DFT results

We ran r2SCAN on Ta₂NbO₈ in P-1 and found that its formation energy is -2.79 eV/atom.
We ran r²SCAN+rVV10 on BeAl₂As₂Te in P3m1 and found that its formation energy is -0.54 eV/atom.
We ran r2SCAN on Al₃C₂N in Cm and found that its formation energy is -0.58 eV/atom.
We ran r2SCAN on Lu₂FeCoC₂ in P-4m2 and found that its formation energy is -0.35 eV/atom.
We ran r²SCAN+rVV10 on NiHfSe₄ in P2/m and found that its formation energy is -0.80 eV/atom.
We ran r2SCAN on Bi₄O₇ in P-1 and found that its formation energy is -1.20 eV/atom.
We ran r2SCAN on Zn₃BN₃ in P2₁/c and found that its formation energy is -0.21 eV/atom.
When Sr₂FeRuO₆ in Fm-3m is calculated with r2SCAN, the formation energy is -2.22 eV/atom.
When LiSrCl₃ in Cmcm is calculated with r²SCAN0, the formation energy is -2.57 eV/atom.
We ran r²SCAN+rVV10 on Ag₃As₂ in P-3m1 and found that its formation energy is 0.26 eV/atom.
We ran r2SCAN on V4N3 in Pbam and found that its formation energy is -1.09 eV/atom.
When ZrO(C₂O₄) in P-1 is calculated with r²SCAN+rVV10, the formation energy is -2.07 eV/atom.